Q: What does r2SCAN+rVV10 give for the (01-11) surface of NOF3 in R3m?
A: The surface energy σ is 0.07 J/m^2.

Q: What does r2SCAN+U give for tetragonal BeCuO2 in P42/mmc, no. 131?
A: The formation energy is -1.90 eV atom⁻¹.